First-principles data

Calculations on the elementary step CH3CH(CH3)NC(CH3)NC(CH2)CH2* + O* → CH3C(CH3)NC(CH3)NC(CH2)CH2* + OH* on Cu(111) with optB88-vdW//rev-vdW-DF2 (remark: not checked against measurements) yield a reaction energy (each species adsorbed separately) of 0.12 eV.

With ωB97M-V/C-PCM//B3LYP-D4 with no outer waters, we obtain for the aqueous-phase ligand exchange [Zn(H2O)6]²⁺ + C3H5O3⁻ → [Zn(C3H5O3)(H2O)5]⁺ + H2O (ligand, in any protonation state: L-lactate) (remark: the same calculation in ωB97M-V/SMD missed its lab check) a log10 of the binding constant at 25 °C of 8.8.

With r2SCAN+rVV10, we obtain for a regular Al–O linkage near the interface of an amorphous Al2O3 film on a bixbyite In2O3(001) surface (0.4 Å into the amorphous Al2O3 from interface 1, total charge 0, reaction: Al-O + H2O → Al-OH + H-O) (remark: one path at one site in one model; the bonds that change differ from those named; not checked against measurements) a forward barrier of 1.24 eV, a reverse barrier of 0.95 eV and a reaction energy (final less initial state) of 0.29 eV.

Calculations on HfO2 with the monoclinic P21/c structure and dual cation substitution by Gd (3.12%) and Nb (3.12%) (fully relaxed Hf30GdNbO64 supercell, one special quasi-random structure) with r2SCAN+rVV10 yield a mean static permittivity (at fixed strain) of 17.8, a lowest principal static permittivity (at fixed strain) of 14.5, a middle principal static permittivity (at fixed strain) of 18.7 and a highest principal static permittivity (at fixed strain) of 20.4.

Calculations on BF3* → BF2* + F* on Ir(211) with RPBE//rev-vdW-DF2 yield an energy of the transition state relative to the gas-phase reactant of 0.63 eV.

Calculations on Sn on Si's site at the perfect 60° dislocation in Si (Fd-3m) (Burgers vector 1/2⟨110⟩, line along ⟨110⟩, glide plane (111), core structure: glide set, with a 5/7 ring and its core atoms paired along the line, one defect per 15.4 Å of line) with HSE06 on r2SCAN geometries (remark: the same calculation in r2SCAN missed its lab check) yield a binding energy to the dislocation (positive if they attract, Fermi level 0.23 eV above the valence band) of 0.81 eV and a binding energy to the dislocation (positive if they attract, Fermi level 0.73 eV above the valence band) of 0.81 eV.

With harmonic transition-state theory on rev-vdW-DF2, we obtain for the reaction MoCpN(CO)2* → MoCpN(CO)* + CO* on Mo(110) (remark: this method missed its lab check on barriers) a log10 of the forward rate constant in s⁻¹ (200 °C) of 2.3, a log10 of the forward rate constant in s⁻¹ (300 °C) of 4.2, a log10 of the forward rate constant in s⁻¹ (400 °C) of 5.6 and a log10 of the backward rate constant in s⁻¹ (300 °C, per site at unit coverages) of 7.8.

With BEEF-vdW on rescaled rev-vdW-DF2 geometries, we obtain for inward diffusion of C at the Co/Si-terminated CoSi2(110) surface (1.2 C atoms/nm², from its most stable site up to 2.15 Å deep to that 2.15 to 4.3 Å deep) (remark: not checked against measurements; a lower route may have been missed) an overall barrier (without zero-point energy) of 1.40 eV.

With B2GP-PLYP-D3(BJ)//ωB97X-D3(BJ), we obtain for the gas-phase dissociation dmae → CH2NMe2 + HCHO (parent molecule: 2-dimethylaminoethoxyl radical) (remark: not checked against measurements) a bond dissociation energy at 0 K of 0.03 eV.

Calculations on wurtzite GaN doped with 16.7% La on the cation sites ((0001)-oriented film at +2% biaxial strain, single Ga40La8N48 special quasirandom structure, monodomain) with r2SCAN+rVV10 (remark: not checked against measurements) yield a piezoelectric constant e33 of 1.16 C/m², a piezoelectric constant e31 of -0.36 C/m², a piezoelectric constant e15 of -0.34 C/m² and a piezoelectric constant e31,f of a clamped film of -0.77 C/m².

Calculations on Al(iPr)3 adsorbed on hydroxylated α-Al2O3(0001), with 15.3 bridging OH per nm² (molecularly adsorbed at 0.73 per nm²) with rev-vdW-DF2//r2SCAN+rVV10 (remark: not checked against measurements) yield an adsorption energy (negative if bound) of -1.38 eV.

Calculations on the gas-phase encounter complex of MoCl5 and C6H5OH leading to Mo(OC6H5)Cl4 and HCl (doublet; second reactant: a molecular model of a phenolic hydroxyl; surface modeled: an oxidised carbon mask, or a resist) with ωB97X-D3(BJ) yield a Mo-Cl distance (bond that the reaction breaks) of 2.29 Å, a Mo-Cl Mayer bond order (bond that the reaction breaks) of 1.09, a H-O distance (bond that the reaction breaks) of 0.97 Å, a H-O Mayer bond order (bond that the reaction breaks) of 0.92, a Mo-O distance (bond that the reaction forms) of 2.37 Å and a Mo-O Mayer bond order (bond that the reaction forms) of 0.28.

Calculations on interstitial Cl in C (Fd-3m) (charge +1, no free-carrier scattering, 1e20 defects/cm³) with PBEsol (partly with r2SCAN force constants) + T-matrix and Boltzmann transport (remark: the same calculation in r2SCAN missed its lab check on dopants that give free carriers; from a small supercell, whose images affect the defect strongly) yield a lattice thermal conductivity at 300 K (with only the defect's force-constant change, as if it had no mass) of 565 W/(m K).

With DD-r2SCAN, we obtain for Ge on Zr's site in monoclinic ZrO2 (P21/c) (net spin 1 μB at charge +1 and 0 μB at charge 0) (remark: such values missed their lab check) an effective phonon energy (charge +1, along the +1/0 configuration coordinate) of 35 meV, a relaxation energy (charge 0, from the geometry of charge +1) of 1.30 eV, a Huang Rhys factor (charge 0, from the geometry of charge +1) of 30, an effective phonon energy (charge 0, along the +1/0 configuration coordinate) of 39 meV and an emission width at 0 K (electron capture at charge +1) of 0.59 eV.

With transition-state theory on HSE06-D3(BJ)//r2SCAN+rVV10 with a CCSD(T) cluster correction, we obtain for the etch step (*N)2(*NH)SiH + HF(g) + H2O(g) → (*N)2SiHF···*NH2 + H2O(g) (HF adding across the Si-N back bond (to *NH), with H2O as the proton's relay) on β-Si3N4(0001) with NH2 and NH coverages of 6.0 and 6.0 nm⁻² (supercell cross-section 1.50 nm²) (remark: r2SCAN+rVV10 missed its lab check on barriers; the products lie above the transition state) a log10 of the rate constant of crossing the barrier in s⁻¹ (from the adsorbed state, 25 °C) of -4.0, a log10 of the rate constant of crossing the barrier in s⁻¹ (from the adsorbed state, 250 °C) of 2.8 and a log10 of the rate constant of crossing the barrier in s⁻¹ (from the adsorbed state, 600 °C) of 6.5.

Calculations on the aqueous equilibrium [WF6(OH)]⁻ ⇌ [WOF6]²⁻ + H⁺ with DLPNO-CCSD(T)/CBS//B3LYP-D4 plus ωB97M-V/SMD solvation with no outer waters and a literature proton hydration energy (remark: the same calculation in ωB97M-V/SMD missed its lab check; the method's mean absolute error on like measurements is 4.4 log units) yield a pKa at 25 °C of -10.3.

With ωB97M-V//ωB97X-D3(BJ), we obtain for the electron-attachment-induced cleavage of vapor-phase ZrCl3(O2CH) into neutral ZrCl2(O2CH) and the atomic chlorine anion (remark: not checked against measurements) a thermochemical threshold energy at 0 K of 1.07 eV.

Calculations on cyclo[C(CH3)(SiH)CHCHCHCH] adsorbed on Sc/Si-terminated ScSi(010) (axes c < a < b) with optB88-vdW//rev-vdW-DF2 (remark: the same calculation in rev-vdW-DF2 missed its lab check; the program warned about an electronic state) yield a formation energy (against CH4(g), SiH4(g) and H2(g)) of 4.99 eV.

Calculations on the reaction Ru(tmm)(CO)3 → Ru(tmm)(CO)2* + CO (Ru(tmm)(CO)3 = tricarbonyl(trimethylenemethane)ruthenium) at a full inhibitor layer of acetic acid (bound by AcOH + OH* → C2H3O2* + H2O; 6.7 per nm²), less one molecule per cell, on amorphous HfO2 with 6.7 OH/nm² (in-plane cell area 1.19 nm², pressure of the gas 10 Pa) with transition-state theory on ωB97M-V//r2SCAN+rVV10 (remark: not checked against measurements; a surface atom is drawn up, over an unknown barrier; from a constrained structure, not a true saddle; one patch of a glass that a learned potential made; the final products' energy is unknown; with estimated vibrations) yield a log10 of the net rate per site in s⁻¹, ignoring competing reactions (150 °C) of -54.2, a log10 of the net rate per site in s⁻¹, ignoring competing reactions (250 °C) of -43.9 and a log10 of the net rate per site in s⁻¹, ignoring competing reactions (350 °C) of -36.9.

Calculations on a hydroxyl's H at interstitial H (charge +1) in amorphous indium gallium zinc oxide with an atomic ratio of In:Ga:Zn = 1:3:2 with HSE06 on r2SCAN geometries (remark: such values missed their lab check, which had only other elements; a learned potential made the glass) yield a size of the quadrupole coupling C_Q of ²H (mean over 21 sites) of 0.245 MHz, a size of the quadrupole coupling C_Q of ²H (lowest of 21 sites) of 0.163 MHz, a size of the quadrupole coupling C_Q of ²H (highest of 21 sites) of 0.300 MHz, a scatter (1σ) of the size of the quadrupole coupling C_Q of ²H (over 21 sites) of 0.044 MHz, a size of the quadrupole coupling C_Q of ²H (mean over the 4 sites where its O is bonded to 1 In and 1 Ga) of 0.224 MHz and a size of the quadrupole coupling C_Q of ²H (mean over the 3 sites where its O is bonded to 1 In, 1 Ga and 1 Zn) of 0.262 MHz.

With RPBE//rev-vdW-DF2, we obtain for CH3N(CH3)NH adsorbed on N/Ti-terminated TiN(100) (remark: the same calculation in rev-vdW-DF2 missed its lab check) a formation energy (against CH4(g), NH3(g) and H2(g)) of 3.81 eV.

Calculations on the gas-phase dissociation Co(acac)2 → Co(acac) + acac (acac: acetylacetonato) with ωB97M-V//ωB97X-D3(BJ) (remark: not checked against measurements) yield a bond dissociation energy at 0 K of 4.55 eV.

Calculations on O trapped at a vacancy in Co (P63/mmc) (ferromagnetic, vacancies in equilibrium, under 1 bar of O2, if no compound forms) with PBEsol on rescaled RPBE geometries (remark: not checked against measurements) yield a log10 of the solubility in O atoms per host atom (100 °C) of -15.3, a log10 of the solubility in O atoms per host atom (400 °C) of -10.1 and a log10 of the solubility in O atoms per host atom (800 °C) of -7.7.

Calculations on perovskite-structured BaSnO3 ((001) film at 0% biaxial strain, space group Pm-3m, pseudocubic axes a ≤ b, single domain at 0 K and fixed strain) with r2SCAN+rVV10 with PBEsol's Born charges and ε∞ (remark: not checked against measurements) yield a mean static permittivity of 18.3, a static permittivity normal to the film of 18.3, a static permittivity along a of 18.3, a static permittivity along b of 18.4 and a static permittivity along c of 18.3.